Simulation summary

Calculations on the reaction O-Ge(OEt)3* + NH3 → O-Ge(NH2)(OEt)2* + EtOH (co-reactant's ligand exchange; following O-H* + Ge(OEt)4 → O-Ge(OEt)3* + EtOH; the grafted Ge is bonded to one O of the surface) on α-cristobalite SiO2(101) with a single-silanol surface concentration of 4.9 × 10¹⁴ cm⁻² (lateral cell size 1.63 nm²) with r2SCAN+rVV10 (remark: not checked against measurements) yield a ΔE_ads of the pre-reaction complex (negative when bound) of -0.74 eV, an energy of the separated products relative to the separated reactants of 0.53 eV, a net energy change from isolated reactants to isolated products at the most favorable site examined of 0.27 eV, a reaction energy ΔE_r before product desorption, referenced to the separated reactants of -0.36 eV and an E_des of the gas-phase product of 0.89 eV.